Calculated properties

r2SCAN predicts that CoMn5 in Amm2, no. 38 has an atomic volume of 10.3 A^3/atom. LDA gives C12H18Cd2Cl4N6S2 in P-1, no. 2 (remark: doubtful: it includes the strain energy of another functional's geometry) a heat of formation of -0.33 eV per atom. PBEsol predicts that Pt2HfY in P4/mmm, no. 123 has a heat of formation of -1.09 eV per atom. HSE06 gives NiPt2Si3 in R3m, no. 160 (-3% biaxial strain in the (11-20) plane) a calculated VBM–CBM gap of 0.00 eV. PBEsol predicts that SmSeF in P4/nmm, no. 129 has a DOS within ~0.2 eV of EF of 3.177 states/eV per atom, a spin polarization near the Fermi level of 94.15 % and a maximum local spin moment of 5.187 μ_B. PBEsol predicts that Al5N3PAs in Imm2, no. 44 (-1% biaxial strain in the (010) plane) has a calculated VBM–CBM gap of 0.00 eV. HSE06 gives PtPd2Co2 in I4mm, no. 107 (on the lattice of Co2Pd2Ni) a DOS within ~0.2 eV of EF of 0.389 states/eV per atom, a spin polarization near the Fermi level of -39.51 % and a maximum local spin moment of 2.201 μ_B. SG4 gives Ta5ZrB6 in C2/m, no. 12 (-1% biaxial strain in the (001) plane) an atomic volume of 12.0 A^3/atom. SG4 predicts that Ba4SbTe2Cl in I4/mmm, no. 139 has an elastic stiffness c13 of 7.65 GPa, an elastic stiffness c33 of 59.80 GPa, an elastic stiffness c44 of 9.93 GPa, a Hill-averaged Poisson ratio of 0.259, an isotropic aggregate VP of 3.180 km s⁻¹ and a polycrystalline shear wave velocity of 1.812 km s⁻¹. MACE-MPA-0 (machine-learned potential) gives Ni4MnY2P3 in P-4m2, no. 115 (remark: without LO-TO splitting) a maximum zone-center phonon frequency (no LO-TO splitting) of 359 1/cm. OFR2 gives CuAg3Br8 in R-3m, no. 166 (at 4 GPa) a DOS within ~0.4 eV of EF of 0.759 states/eV per atom. r2SCAN-L gives FeMnRb2C6N6 in Fm-3m, no. 225 (+1% uniaxial strain along [111], other dimensions held) a net magnetic moment μ of 0.06 μB per atom. r2SCAN predicts that TiWMo2Si2Ge6 in Imm2 has a density of 8.561 g/cm3, an avg. NN distance rNN of 2.658 angstrom, an a-axis lattice constant of 4.666 angstrom, a b of 9.329 angstrom, a lattice parameter c of 8.160 angstrom and an average distance from the Ti site to its 10 nearest neighbors of 2.691 angstrom. SevenNet-0 (machine-learned potential) gives AgKF2 in Pmma, no. 51 a bulk modulus B of 39 GPa. HSE06 gives ScIrRuB2 in I-4m2 an elastic stiffness c33 of 94.99 GPa, an elastic stiffness c44 of 67.66 GPa, a Hill-averaged Poisson ratio of 0.235, an isotropic aggregate VP of 4.937 km s⁻¹, a polycrystalline shear wave velocity of 2.906 km s⁻¹ and a Debye temperature (elastic) of 416.9 K. PBEsol predicts that Sn3Pd2U in P6/mmm, no. 191 (remark: not the ground state) has an atomic volume of 21.6 A^3/atom. PBEsol predicts that CsSbH in C2/m, no. 12 (remark: doubtful: the gap is so narrow that the bands may be inverted) has an electron effective mass of 0.44 m_0. LDA gives Na2Sb2TeSe3 in P1, no. 1 an electron effective mass of 0.22 m_0. MACE-MPA-0 (machine-learned potential) gives CoNi3Ge2Si2 in Pm (remark: without LO-TO splitting) a maximum zone-center phonon frequency (no LO-TO splitting) of 338 1/cm. HSE06 gives IrSn2 in Fm-3m (+1.5% biaxial strain in the (110) plane) a DOS within ~0.2 eV of EF of 0.343 states/eV per atom and a mean Fermi speed of 8.805 10⁵ m/s. r2SCAN gives PbSn3Te4 in Pm-3m, no. 221 (at 1.5 GPa) an atomic volume of 32.0 A^3/atom. PBEsol gives CoCr in Pnma, no. 62 an atomic volume of 10.5 A^3/atom. EAM (force field) predicts that Au3Cu5Co2Fe2 in Cm, no. 8 has an atomic volume of 13.0 A^3/atom. WC predicts that GaAlNSb in Pmc21 has a heat of formation of -0.36 eV per atom. PBEsol+U predicts that MnAg2SiSe4 in I-4, no. 82 (on the lattice of Na2MnSiSe4) has a maximum local spin moment of 4.552 μ_B. r2SCAN gives Ga4As3Bi in P-43m an atomic volume of 24.9 A^3/atom. PBEsol gives CrV2ZnN in P4/mmm (remark: doubtful) a maximum local spin moment of 0.299 μ_B. vdW-DF3-opt2 predicts that CoIn8 in P-62m has an atomic volume of 23.5 A^3/atom. PET-OMAD-S (machine-learned potential) gives V4NiCoSe8 in P-1, no. 2 an atomic volume of 16.2 A^3/atom. r2SCAN+rVV10 predicts that CsCl-type nitinol has a heat of formation of -0.33 eV per atom. Experimentally, it has a formation enthalpy of -67 kJ/mol, or -0.347 eV/atom (B2). PBEsol gives Hg3MgTe4 in Amm2, no. 38 an atomic volume of 34.2 A^3/atom. PBEsol gives Pt5CrP in P4/mmm, no. 123 (spins ferromagnetic) an atomic volume of 14.8 A^3/atom.